CaC₂ (calcium dicarbide) [I4/mmm, #139]
functional: DFT (r2SCAN)
C11: 105.8 GPa
C12: 31.50 GPa
C13: 18.72 GPa
C33: 236.3 GPa
C44: -0.22 GPa